[HSE] Al in place of Si at the interface of SiO2 on Si(111), abrupt model, 1.95×10¹⁴ per cm² (remark: a nearly equal site gives another shift; includes band bending; this method puts another site lower; a lone dopant may differ; an idealized interface; this method failed its lab check): potential step from the dopant (rise of SiO2's bands against Si's) = 1.77 eV
[r²SCAN] substitutional In at the SiO2/Si(001) interface, Si site, dimer model, 2D concentration of 0.42×10¹⁴ atoms per cm² (remark: a nearly equal site gives another shift; includes band bending; an idealized interface; this method failed its lab check): potential step from the dopant (rise of SiO2's bands against Si's) = 0.21 eV